AlZnLa [Imm2], +2% biaxial (001) strain at constant perpendicular cell length
functional: r2SCAN+SOC
density of states within about 0.2 eV of the Fermi energy: 0.432 states/eV per atom
ΔE vs. the undeformed cell: 8.159 meV atom⁻¹
average in-plane stress (tensile positive): 2.732 GPa

V2S3 [R-3c], at 4 GPa
functional: HISS
density of states within about 0.2 eV of the Fermi energy: 0.165 states/eV per atom

ZnNiPtZr [I-4m2]
functional: PBEsol
density of states within about 0.2 eV of the Fermi energy: 0.634 states/eV per atom
average Fermi velocity: 4.504 10⁵ m/s

AlMo2VN4 [P3m1]
functional: PBEsol
density of states within about 0.2 eV of the Fermi energy: 0.495 states/eV per atom
c11: 301.4 GPa
c12: 285.7 GPa
c13: 166.8 GPa
c33: 390.9 GPa
c44: 48.29 GPa

WC-type molybdenum monocarbide, +2% biaxial (0001) strain at constant perpendicular cell length
functional: TM
density of states within about 0.2 eV of the Fermi energy: 0.219 states/eV per atom
average Fermi velocity: 5.433 10⁵ m/s
ΔE vs. the undeformed cell: 20.78 meV atom⁻¹
average in-plane stress (tensile positive): 15.59 GPa

SbGaSe2Te [Cm]
functional: LDA
density of states within about 0.2 eV of the Fermi energy: 0.074 states/eV per atom

Ca2Cu2SiGe [P-6m2], on the lattice of Ca2Zn2SiGe
functional: MS0
density of states within about 0.2 eV of the Fermi energy: 0.798 states/eV per atom

ZrScSi2Sb2 [P4mm]
functional: optB86b-vdW
density of states within about 0.2 eV of the Fermi energy: 0.463 states/eV per atom

InRhLi2 [F-43m], lattice parameters set to Li2AgIn values
functional: PBEsol
density of states within about 0.2 eV of the Fermi energy: 0.398 states/eV per atom
average Fermi velocity: 6.856 10⁵ m/s
direction-averaged ωp: 5.563 eV
product of resistivity and electron mean free path, averaged over directions: 11.74 10⁻¹⁶ Ω m²

Ga5PtZr3 [P-62m]
functional: OFR2
density of states within about 0.2 eV of the Fermi energy: 0.563 states/eV per atom

tricopper silicide [Pmm2]
functional: r2SCAN
density of states within about 0.2 eV of the Fermi energy: 0.247 states/eV per atom
average Fermi velocity: 9.362 10⁵ m/s

InZnRh2 [P4/mmm], lattice parameters set to Rh2ZnAl values
functional: r2SCAN
density of states within about 0.2 eV of the Fermi energy: 0.268 states/eV per atom
average Fermi velocity: 7.129 10⁵ m/s

TaRu2Si [P4/mmm], on the lattice of WRu2Si
functional: WC
density of states within about 0.2 eV of the Fermi energy: 0.719 states/eV per atom
average Fermi velocity: 4.879 10⁵ m/s

CoSr2O2Cl2 [I4/mmm]
functional: r2SCAN
density of states within about 0.2 eV of the Fermi energy: 0.088 states/eV per atom
spin polarization around the Fermi energy: -32.98 %
highest spin magnetic moment among all atomic sites: 2.382 μB

Pt5Ru [Cmmm]
functional: r2SCAN
density of states within about 0.2 eV of the Fermi energy: 1.492 states/eV per atom

GaCuAg4As [P4/mmm], lattice parameters set to Pd4CuGaAs values
functional: r2SCAN-L
density of states within about 0.2 eV of the Fermi energy: 0.308 states/eV per atom